Computed values

With DFT (r2SCAN), we obtain for Mo3Ag2Te3O16 (C2) a formation enthalpy of -1.47 eV/atom.
Calculations on CuPbF6 (P-1) with r²SCAN+U yield a calculated minimum direct energy gap of 2.04 eV.
Calculations on the (10-12) surface of Pd3Au2Bi (P-3m1) with DFT (r2SCAN) yield a vacuum work function of 4.73 eV.
With DFT (r2SCAN), we obtain for YKO2 (R-3m) a net spin moment of 0.00 μB/atom.